Computed values

LiMn2O3 in C2/c, +3% biaxial strain in the (100) plane by DFT-PBEsol (remark: not the ground state) => lattice parameter along the a axis 5.220 angstrom, b 8.782 angstrom, lattice parameter c 10.08 angstrom, density 4.770 g/cm3, ⟨d_NN⟩ 2.023 angstrom, shortest Li–neighbor distance in the first coordination shell 2.131 angstrom
Sc2AlInN4 in Pmm2, -1.6% biaxial strain in the (001) plane by SevenNet-l3i5 (machine-learned potential) => ΔE vs. the undeformed cell 7.207 meV per atom, mean in-plane stress σ_∥ (positive = tensile) -6.510 GPa
PdSe2 in Pa-3, started as Pbca by rVV10 => Poisson's ratio ν_H in the Hill approximation 0.404, longitudinal sound speed in the polycrystalline material 3.905 km/s, v_t (polycrystal) 1.569 km/s, Debye temperature from elastic wave velocities 191.2 K
MnBr2, atomically thin sheet, +0.5% biaxial strain in its plane by r2SCAN0 => calculated electronic band gap 5.70 eV
Mn3Sn in P63/mmc, -1% biaxial strain in the (0001) plane by DFT-PBEsol => lattice parameter along the a axis 5.314 angstrom, lattice parameter c 4.272 angstrom, density 9.014 g/cm3, ⟨d_NN⟩ 2.480 angstrom, shortest Mn–neighbor distance in the first coordination shell 2.420 angstrom, longest Mn–X distance (X = first-shell neighbor) 2.893 angstrom
Li2TiWO6 in R3 by MACE-MPA-0 (machine-learned potential) => lowest optical phonon frequency at Γ (imaginary shown as negative) 141.9 cm^-1
MoWN2 in Imm2 by DFT-PBE => calculated electronic band gap 0.00 eV
Cd4Zn2S3Se3 in P3m1 by DFT-PBEsol => E_form -0.60 eV per atom